reactant complex of the gas-phase reaction Si(CH3)3(N(CH3)2) + SiF(OH)(OSiH3)2 → Si(CH3)3(OSiF(OSiH3)2) + HN(CH3)2, singlet; second reactant: a molecular model of a silanol beside a fluoride; surface modeled: silica
functional: ωB97X-D3(BJ)
H-N internuclear distance for the bond formed in going from reactants to products: 1.70 Å
H-N MBO (bond formed on reaction): 0.12

the reactant complex of the gas-phase reaction Si(CH3)2(N(CH3)2)2 + Si(OH)(OSiH3)3 → Si(CH3)2(N(CH3)2)(OSi(OSiH3)3) + HN(CH3)2, singlet; second reactant: a molecular model of a lone silanol; surface modeled: silica
functional: ωB97X-D3(BJ)
H-N internuclear distance for the bond formed in going from reactants to products: 1.71 Å
H-N MBO (bond formed on reaction): 0.14

the transition state of the gas-phase reaction RuO4 + cyclo[NHSiH2NHSiH2] → RuO3(cyclo[NSiH2NHSiH2])(OH), singlet path; second reactant: a molecular model of a silazane ring of two Si; surface modeled: silicon nitride
functional: ωB97X-D3(BJ)
remark: spin-contaminated
H-N distance (breaking bond): 1.33 Å
MBO(H–N) for the breaking bond: 0.36
r(Ru–N) for the bond being formed: 2.19 Å
Ru–N Mayer bond order (forming bond): 0.61
r(H–O) for the bond being formed: 1.17 Å
H–O Mayer bond order (forming bond): 0.57

gas-phase reaction H2O + Si(NH2)(OSiH3)3 → NH3 + Si(OH)(OSiH3)3, second reactant: a molecular model of an amino group on oxide; surface modeled: silicon oxynitride
functional: ωB97X-D3(BJ)
length of the newly formed H–N bond in the first product: 1.01 Å
H-N Mayer BO (bond formed, product 1): 1.00
interatomic distance R(Si-O) of the newly created bond in the second product: 1.63 Å
Mayer bond order (MBO) of the newly formed Si–O bond in the second product: 1.34
Hirshfeld net atomic charge on the silicon atom at the site of reaction in the second product: 0.61 e